Simulation summary

An O atom (neighbours Ga at 1.85 Å (which has 4 O), Zn at 1.95 Å (4 O), Zn at 2.09 Å (4 O); H at 1.96 Å; 1.96 Å from the defect) at interstitial H (charge 0; as H on metal; nearest metals Zn at 1.7 Å, Ga at 2.4 Å, In at 2.7 Å, Zn at 2.8 Å and Ga at 2.9 Å) in amorphous InGaZnO4 was studied in HSE06 on r2SCAN geometries (remark: a learned potential made the glass; the structure isn't a minimum in HSE06; this form is never the stable one in HSE06), where its isotropic ¹⁷O hyperfine constant a_iso equals -64.0 MHz, its ¹⁷O hyperfine tensor eigenvalue closest to zero equals -42.0 MHz, its ¹⁷O hyperfine tensor eigenvalue of second-largest magnitude equals -42.0 MHz and its principal ¹⁷O hyperfine coupling constant of largest magnitude equals -110 MHz.